Calculated properties

ωB97M-V//ωB97X-D3(BJ) run on the gas-phase dissociation InMe2(vinyl) → InMe2 + C2H3 (remark: not checked against measurements) finished: bond dissociation energy (BDE) at 0 K = 3.10 eV
PBE0-D3(BJ)//ωB97X-D3(BJ) run on gas-phase dissociation TeH(SMe) → TeH + SMe (remark: not checked against measurements) finished: bond dissociation energy (BDE) at 0 K = 2.08 eV